1. CCHCCHO adsorbate on Ru(10-15): RPBE//rev-vdW-DF2 (remark: the same calculation in rev-vdW-DF2 missed its lab check) formation energy (against CH4(g), H2O(g) and H2(g)) 5.40 eV